Relaxed structures from a DFT study of Mg on Zn's site at the Zn core of the 30° Shockley partial in ZnS (F-43m)

They can include metastable forms and reference structures, such as a clean host or a free molecule. Learned potentials proposed many of the starting structures, and made any amorphous part.

The defect in the dipole's cell (MgS288Zn287, charge -1, net moment 1 μB), relaxed in r2SCAN:
576
Lattice="20.4859 -18.6917 0.9476 19.2474 18.6917 -1.1336 0 0 15.2456" pbc="T T T"
Zn 12.668 9.675 -0.462
Zn 25.904 9.763 -0.523
S 12.692 12.03 -0.461
S 25.896 12.074 -0.484
S 21.556 5.832 -0.368
Zn 17.109 6.577 -0.366
Zn 23.74 6.632 -0.429
S 17.101 8.919 -0.397
S 23.715 8.955 -0.442
Zn 19.302 9.707 -0.393
S 19.315 12.043 -0.371
Zn 14.909 12.794 -0.38
Zn 21.519 12.843 -0.399
Zn 21.619 3.503 -0.288
S 21.553 15.173 -0.332
Zn 17.178 15.935 -0.29
Zn 19.608 0.386 -0.1
Zn 12.993 0.327 -0.025
Zn 17.559 -2.727 0.089
Zn 24.194 -2.734 0.103
S 15.391 -3.517 0.167
S 28.754 -3.441 0.194
Zn 28.738 -5.814 0.297
S 13.266 -6.651 0.361
Zn 11.036 -2.732 0.392
Zn 8.856 -5.838 0.559
S 35.446 -3.555 0.645
S 8.84 -3.541 0.643
Zn 31.003 -2.787 0.567
Zn 4.517 -2.708 0.748
Zn 29.249 0.628 0.733
S 37.793 -0.416 0.777
Zn 35.62 0.375 0.825
S 4.586 -0.375 0.854
Zn 2.426 0.41 0.922
S 31.238 -0.476 0.98
Zn 9.137 0.307 0.962
S 35.753 2.709 1
Zn 4.836 3.516 1.098
Zn 31.444 3.606 1.138
S 9.326 2.675 1.221
S 31.446 5.908 1.201
S 29.258 2.861 1.339
Zn 7.124 6.593 1.252
S 11.562 5.759 1.413
Zn 27.022 6.691 1.364
S 27.01 8.997 1.376
Zn 24.813 12.868 1.433
Zn 11.574 3.371 1.461
Zn 24.903 3.532 1.529
S 18.242 5.821 1.546
S 24.853 5.854 1.474
Zn 13.766 6.542 1.492
Zn 20.434 6.605 1.535
S 13.777 8.9 1.452
S 20.413 8.938 1.511
Zn 15.984 9.678 1.506
Zn 22.609 9.735 1.47
S 16.009 12.023 1.525
S 22.611 12.061 1.499
Zn 18.217 12.814 1.539
S 16.12 2.706 1.603
S 22.739 2.721 1.625
Zn 18.304 3.484 1.627
S 18.264 15.152 1.609
Zn 20.477 15.959 1.584
S 27.373 -0.348 1.748
S 20.724 -0.398 1.822
Zn 16.313 0.372 1.814
Zn 22.889 0.395 1.798
S 14.168 -0.413 1.885
S 23.087 -15.944 2.033
S 18.687 -3.506 2.002
S 25.367 -3.479 2.021
Zn 20.87 -2.728 1.978
Zn 27.57 -2.682 2.043
Zn 18.707 -15.177 2.071
S 18.768 -12.843 2.137
S 25.377 -12.828 2.12
Zn 20.974 -12.052 2.106
S 20.991 -9.715 2.122
Zn 23.197 -8.939 2.125
S 23.192 -6.596 2.086
Zn 18.744 -5.833 2.089
Zn 25.398 -5.828 2.119
Zn 14.261 -2.73 2.069
Zn 14.408 -12.043 2.223
S 27.623 -9.737 2.19
Zn 16.585 -8.937 2.171
S 16.557 -6.617 2.15
S 29.85 -6.613 2.222
S 14.394 -9.731 2.257
Zn 29.838 -8.98 2.279
Zn 12.159 -5.869 2.274
S 12.125 -3.583 2.262
Zn 9.97 -8.932 2.401
S 9.954 -6.63 2.448
Zn 32.08 -5.902 2.397
S 32.128 -3.555 2.474
S 5.58 -3.506 2.64
Zn 34.354 -2.77 2.553
Zn 7.796 -2.694 2.569
S 7.836 -0.388 2.75
S 34.511 -0.426 2.731
Zn 38.889 0.392 2.689
S 1.327 -0.393 2.822
Zn 5.707 0.407 2.765
Zn 32.365 0.422 2.82
Zn 34.693 3.516 2.915
S 5.932 2.747 3.004
S 32.486 2.739 3.027
Zn 8.203 3.436 3.112
Zn 30.343 6.677 3.116
Zn 28.139 3.614 3.235
S 8.221 5.808 3.166
S 28.141 5.915 3.253
Zn 10.447 6.544 3.301
S 10.455 8.916 3.251
Zn 25.903 9.765 3.291
S 25.896 12.075 3.329
S 12.764 2.667 3.409
S 26.011 2.748 3.448
S 14.91 5.801 3.409
S 21.554 5.834 3.443
Zn 17.109 6.577 3.445
Zn 23.738 6.632 3.381
S 17.101 8.919 3.415
S 23.714 8.955 3.37
Zn 12.67 9.668 3.354
Zn 19.302 9.707 3.418
S 12.697 12.022 3.362
S 19.315 12.043 3.441
Zn 14.911 12.795 3.431
Zn 21.519 12.843 3.412
S 19.442 2.716 3.545
Zn 14.953 3.451 3.487
Zn 21.618 3.506 3.52
S 21.553 15.173 3.48
Zn 17.181 15.934 3.522
Zn 26.185 0.434 3.606
S 10.933 -0.542 3.699
S 17.443 -0.4 3.736
S 24.037 -0.394 3.707
Zn 19.606 0.387 3.713
Zn 12.992 0.327 3.786
Zn 22 -15.167 3.943
S 22.012 -3.497 3.894
Zn 17.559 -2.727 3.9
Zn 24.208 -2.73 3.905
S 19.786 -15.963 3.971
S 22.066 -12.828 4.009
Zn 17.682 -12.055 4.048
Zn 24.283 -12.054 4.024
S 24.307 -9.707 4.035
Zn 19.884 -8.94 4.028
S 19.866 -6.608 3.997
S 26.529 -6.589 4.038
Zn 22.063 -5.834 3.984
S 15.391 -3.517 3.979
S 28.753 -3.433 4.003
S 15.483 -12.852 4.118
S 17.686 -9.727 4.072
Zn 26.523 -8.947 4.086
Zn 15.44 -5.834 4.058
Zn 28.741 -5.811 4.105
Zn 13.286 -8.957 4.172
S 13.265 -6.653 4.173
Zn 11.035 -2.732 4.204
S 11.078 -9.71 4.294
Zn 8.856 -5.838 4.371
Zn 30.993 -2.778 4.359
S 35.447 -3.551 4.456
S 8.84 -3.541 4.454
Zn 4.518 -2.708 4.559
S 37.787 -0.417 4.587
Zn 35.619 0.379 4.641
S 4.587 -0.375 4.666
S 31.202 -0.414 4.691
Zn 2.427 0.41 4.735
Zn 9.137 0.308 4.773
S 35.751 2.71 4.814
Zn 4.837 3.517 4.909
Zn 31.468 3.595 4.944
S 9.326 2.675 5.032
S 31.445 5.894 5.008
Zn 29.259 0.622 5.09
Zn 7.124 6.595 5.064
S 29.255 2.867 5.155
S 11.562 5.759 5.224
Zn 27.026 6.679 5.166
S 27.012 8.986 5.184
Zn 24.812 12.869 5.245
Zn 11.574 3.371 5.273
Zn 24.895 3.536 5.346
S 24.853 5.855 5.285
Zn 13.767 6.54 5.305
Zn 20.432 6.606 5.346
S 13.779 8.898 5.268
S 20.412 8.938 5.322
Zn 15.984 9.679 5.318
Zn 22.608 9.735 5.281
S 16.009 12.025 5.337
S 22.611 12.061 5.31
S 16.118 2.706 5.414
S 22.737 2.72 5.434
Zn 18.302 3.485 5.437
S 18.241 5.821 5.357
Zn 18.218 12.814 5.352
S 18.264 15.152 5.422
Zn 20.477 15.959 5.396
S 20.736 -0.397 5.627
S 27.317 -0.384 5.581
Zn 16.31 0.372 5.625
Zn 22.904 0.394 5.594
S 14.166 -0.414 5.696
S 23.087 -15.944 5.845
S 18.69 -3.506 5.812
S 25.361 -3.485 5.835
Zn 20.873 -2.728 5.787
Zn 18.708 -15.175 5.884
S 18.766 -12.843 5.948
S 25.377 -12.827 5.931
Zn 20.973 -12.053 5.917
S 20.99 -9.716 5.934
Zn 23.196 -8.941 5.937
S 23.189 -6.598 5.898
Zn 18.745 -5.833 5.899
Zn 25.395 -5.836 5.932
Zn 14.259 -2.731 5.88
Zn 27.573 -2.741 5.873
Zn 14.408 -12.047 6.033
S 27.624 -9.734 6.001
Zn 16.584 -8.939 5.982
S 16.557 -6.619 5.961
S 29.849 -6.609 6.033
S 14.392 -9.736 6.068
Zn 29.839 -8.978 6.089
Zn 12.158 -5.871 6.086
S 12.124 -3.584 6.073
Zn 9.969 -8.935 6.213
Zn 32.076 -5.887 6.205
S 9.953 -6.633 6.26
S 32.115 -3.53 6.274
Zn 34.351 -2.773 6.362
Zn 7.796 -2.694 6.38
S 5.581 -3.506 6.451
S 34.492 -0.426 6.535
Zn 38.883 0.392 6.501
S 1.322 -0.393 6.633
S 7.837 -0.388 6.561
Zn 5.709 0.407 6.575
Zn 32.355 0.423 6.598
Zn 34.694 3.517 6.73
S 5.933 2.747 6.815
S 32.482 2.736 6.841
Zn 8.204 3.437 6.923
Zn 30.347 6.67 6.929
S 8.222 5.808 6.977
Zn 28.125 3.623 7.076
S 28.141 5.915 7.064
Zn 10.448 6.545 7.112
S 10.455 8.917 7.061
Zn 25.903 9.761 7.098
S 25.896 12.072 7.139
S 12.764 2.666 7.221
S 14.91 5.8 7.222
Zn 23.735 6.634 7.193
S 17.101 8.918 7.226
S 23.713 8.955 7.181
Zn 12.668 9.675 7.164
Zn 19.302 9.706 7.23
S 12.692 12.031 7.169
Zn 14.908 12.798 7.242
Zn 21.52 12.842 7.224
S 26.006 2.743 7.261
Zn 14.953 3.45 7.299
Zn 21.614 3.505 7.33
S 21.553 5.833 7.253
Zn 17.109 6.576 7.257
S 19.317 12.041 7.252
S 21.555 15.172 7.291
Zn 17.177 15.935 7.333
S 19.439 2.714 7.354
S 10.933 -0.543 7.511
S 17.443 -0.402 7.543
S 24.02 -0.401 7.52
Zn 19.606 0.385 7.516
Zn 26.157 0.433 7.465
Zn 12.992 0.327 7.598
S 22.007 -3.501 7.705
Zn 17.559 -2.728 7.71
Zn 24.202 -2.737 7.722
S 19.783 -15.964 7.784
Zn 21.999 -15.168 7.755
S 22.064 -12.829 7.82
Zn 24.282 -12.056 7.836
S 24.305 -9.709 7.846
Zn 19.882 -8.943 7.84
S 19.863 -6.611 7.808
Zn 22.06 -5.837 7.797
S 15.39 -3.519 7.789
S 28.75 -3.444 7.827
S 15.479 -12.852 7.931
Zn 17.679 -12.056 7.861
S 17.683 -9.728 7.883
Zn 26.521 -8.952 7.898
S 26.526 -6.593 7.851
Zn 15.439 -5.836 7.869
Zn 28.74 -5.824 7.923
Zn 13.286 -8.96 7.983
S 13.264 -6.656 7.983
Zn 11.035 -2.733 8.015
S 11.078 -9.716 8.104
Zn 8.855 -5.838 8.182
Zn 30.99 -2.774 8.176
S 8.839 -3.542 8.266
S 35.441 -3.548 8.266
Zn 4.519 -2.708 8.37
S 37.771 -0.414 8.396
S 4.589 -0.375 8.476
S 31.182 -0.407 8.466
Zn 2.43 0.41 8.543
Zn 35.598 0.378 8.456
Zn 9.138 0.308 8.585
S 35.745 2.709 8.628
Zn 4.837 3.516 8.72
S 9.327 2.675 8.843
Zn 31.464 3.589 8.77
S 31.443 5.89 8.821
Zn 7.124 6.592 8.875
Zn 29.254 0.616 8.994
S 29.25 2.863 8.977
S 11.562 5.76 9.035
Zn 27.022 6.682 8.98
S 27.01 8.988 8.993
Zn 11.575 3.371 9.085
S 24.85 5.856 9.094
Zn 13.766 6.542 9.116
S 13.777 8.9 9.077
S 20.413 8.936 9.134
Zn 15.984 9.677 9.128
Zn 22.608 9.735 9.093
S 16.01 12.023 9.144
S 22.611 12.06 9.122
Zn 24.812 12.869 9.055
S 16.119 2.704 9.226
S 22.73 2.718 9.243
Zn 18.303 3.483 9.249
Zn 24.887 3.538 9.165
S 18.242 5.819 9.169
Zn 20.433 6.604 9.159
Zn 18.218 12.813 9.162
S 18.266 15.151 9.228
Zn 20.478 15.959 9.206
S 20.721 -0.402 9.435
S 27.301 -0.395 9.397
Zn 16.313 0.371 9.435
Zn 22.884 0.392 9.406
S 14.167 -0.414 9.507
S 18.685 -3.509 9.623
S 25.351 -3.491 9.65
Zn 20.867 -2.731 9.599
S 23.088 -15.944 9.655
Zn 18.703 -15.177 9.696
S 25.377 -12.829 9.742
Zn 20.97 -12.055 9.729
S 20.987 -9.719 9.745
Zn 23.193 -8.944 9.749
S 23.184 -6.602 9.71
Zn 18.742 -5.836 9.711
Zn 25.39 -5.842 9.746
Zn 27.563 -2.751 9.699
Zn 14.26 -2.732 9.691
S 18.763 -12.845 9.76
Zn 14.405 -12.048 9.848
S 27.623 -9.738 9.812
Zn 16.582 -8.941 9.794
S 16.555 -6.621 9.772
S 29.848 -6.616 9.847
S 14.39 -9.737 9.88
Zn 29.838 -8.983 9.901
Zn 12.158 -5.872 9.897
S 12.125 -3.585 9.884
Zn 9.968 -8.936 10.023
Zn 32.072 -5.883 10.017
S 9.953 -6.634 10.07
S 32.105 -3.527 10.087
Zn 34.341 -2.769 10.174
Zn 7.796 -2.694 10.192
S 5.581 -3.506 10.263
S 34.469 -0.422 10.348
Zn 38.891 0.393 10.3
S 1.327 -0.394 10.439
S 7.837 -0.388 10.373
Zn 5.708 0.407 10.388
Zn 32.316 0.413 10.423
Zn 34.682 3.513 10.546
S 5.933 2.747 10.627
S 32.474 2.732 10.664
Zn 8.203 3.436 10.735
Zn 30.34 6.672 10.742
S 8.222 5.807 10.789
Zn 28.121 3.618 10.906
S 28.135 5.918 10.873
Zn 10.447 6.544 10.924
S 10.455 8.916 10.874
Zn 25.903 9.764 10.908
S 25.896 12.074 10.949
S 12.765 2.666 11.032
S 14.911 5.8 11.032
Zn 23.737 6.631 11.008
S 17.101 8.918 11.037
S 23.714 8.954 10.992
Zn 12.667 9.676 10.975
Zn 19.302 9.706 11.042
S 12.692 12.032 10.977
Zn 14.91 12.793 11.049
Zn 21.519 12.842 11.035
S 25.995 2.743 11.068
Zn 14.954 3.45 11.111
Zn 21.618 3.502 11.147
S 21.554 5.831 11.066
Zn 17.109 6.576 11.069
S 19.315 12.042 11.064
S 21.553 15.173 11.103
Zn 17.18 15.934 11.14
S 19.441 2.714 11.167
S 10.934 -0.542 11.323
S 23.995 -0.403 11.323
Zn 19.605 0.384 11.331
Zn 26.139 0.433 11.271
S 17.442 -0.402 11.356
Zn 12.993 0.326 11.409
S 21.999 -3.505 11.517
Zn 17.558 -2.729 11.522
Zn 24.193 -2.736 11.537
S 19.785 -15.964 11.592
Zn 21.999 -15.169 11.565
S 22.064 -12.83 11.631
Zn 24.281 -12.059 11.647
S 19.86 -6.613 11.619
Zn 22.056 -5.84 11.609
S 15.389 -3.519 11.601
S 28.734 -3.463 11.64
S 15.476 -12.854 11.744
Zn 17.677 -12.058 11.673
S 17.681 -9.73 11.695
S 24.303 -9.713 11.657
Zn 26.519 -8.958 11.71
Zn 19.88 -8.945 11.652
S 26.52 -6.602 11.662
Zn 15.438 -5.835 11.681
Zn 28.733 -5.831 11.736
Zn 13.284 -8.959 11.795
S 13.264 -6.655 11.795
Zn 11.036 -2.733 11.826
S 11.077 -9.713 11.914
Zn 8.856 -5.838 11.993
Zn 30.965 -2.742 11.979
S 35.447 -3.556 12.066
S 8.84 -3.542 12.077
Zn 4.517 -2.708 12.182
S 31.03 -0.403 12.207
S 37.794 -0.416 12.194
Zn 35.627 0.377 12.247
S 4.587 -0.375 12.288
Zn 9.138 0.307 12.396
Zn 2.426 0.41 12.355
S 35.751 2.71 12.436
Zn 4.837 3.516 12.532
Zn 31.428 3.595 12.592
S 31.441 5.901 12.631
S 9.327 2.675 12.655
Zn 7.124 6.593 12.687
S 29.23 2.873 12.787
S 11.562 5.759 12.847
Zn 27.021 6.689 12.788
S 27.01 8.995 12.803
Zn 11.575 3.371 12.896
S 24.853 5.851 12.908
Zn 13.767 6.541 12.926
S 13.777 8.9 12.887
S 20.414 8.937 12.945
Zn 15.984 9.679 12.94
Zn 22.609 9.735 12.904
S 22.611 12.061 12.933
Zn 24.813 12.868 12.867
S 16.12 2.705 13.037
Zn 24.902 3.528 12.989
S 18.243 5.82 12.98
Zn 20.435 6.604 12.971
S 16.008 12.025 12.957
Zn 18.216 12.815 12.973
S 18.262 15.153 13.041
Zn 20.475 15.959 13.018
S 22.737 2.718 13.059
Zn 18.304 3.483 13.061
S 27.209 -0.417 13.18
Zn 16.313 0.371 13.248
Zn 22.888 0.392 13.223
S 14.168 -0.413 13.319
S 20.722 -0.401 13.25
Zn 29.234 0.628 13.327
S 18.684 -3.508 13.435
Zn 20.867 -2.73 13.412
S 23.087 -15.945 13.467
Zn 18.705 -15.177 13.505
Zn 20.971 -12.056 13.54
S 23.179 -6.608 13.521
Zn 18.742 -5.835 13.523
S 25.336 -3.505 13.462
Zn 14.26 -2.731 13.503
Zn 27.543 -2.737 13.497
S 18.766 -12.844 13.57
S 25.377 -12.829 13.554
S 20.986 -9.72 13.556
S 27.624 -9.738 13.625
Zn 16.583 -8.94 13.606
Zn 23.192 -8.948 13.56
S 16.555 -6.619 13.584
Zn 25.385 -5.849 13.557
Zn 14.402 -12.046 13.66
S 14.391 -9.734 13.691
Zn 29.839 -8.98 13.714
S 29.851 -6.613 13.659
Zn 12.159 -5.87 13.708
S 12.125 -3.583 13.696
Zn 9.969 -8.934 13.834
Zn 32.074 -5.872 13.823
S 9.954 -6.631 13.881
S 32.115 -3.515 13.884
Zn 34.367 -2.778 13.98
Zn 7.796 -2.695 14.003
S 5.58 -3.507 14.074
S 34.56 -0.448 14.141
Zn 38.883 0.39 14.117
S 7.837 -0.388 14.184
Zn 5.707 0.407 14.199
Mg 32.293 0.35 14.194
S 1.324 -0.393 14.253
S 5.932 2.746 14.439
Zn 34.689 3.527 14.353
S 32.488 2.771 14.474
Zn 8.203 3.436 14.546
S 8.221 5.807 14.6
Zn 30.345 6.68 14.553
Zn 28.147 3.662 14.708
S 28.133 5.953 14.689
Zn 10.447 6.544 14.736
S 10.455 8.915 14.686
S 12.765 2.667 14.844
S 14.911 5.8 14.843
S 26.022 2.735 14.885
Zn 14.954 3.451 14.922
S 19.442 2.715 14.98
S 10.933 -0.542 15.134
Zn 26.139 0.4 15.098
S 17.444 -0.401 15.169
S 23.988 -0.403 15.152
S 22 -3.504 15.33
S 19.784 -15.965 15.403
Zn 21.999 -15.169 15.377
S 22.065 -12.83 15.442
S 19.862 -6.611 15.431
Zn 22.058 -5.838 15.421
Zn 17.684 -12.052 15.484
Zn 24.282 -12.056 15.459
S 17.686 -9.725 15.506
S 24.305 -9.71 15.469
Zn 26.522 -8.951 15.521
Zn 19.883 -8.942 15.463
S 26.527 -6.594 15.473
Zn 15.44 -5.833 15.492
S 15.486 -12.842 15.553
Zn 13.288 -8.955 15.607
S 11.08 -9.705 15.727
